Calculated properties

When NaLiCu2TiSe4 in P-42m is calculated with HSE06 (remark: doubtful: it includes the strain energy of another functional's geometry), the mixing energy relative to NaCu3TiSe4 and NaLi3TiSe4 in the P-43m structure is -6.058 meV atom⁻¹.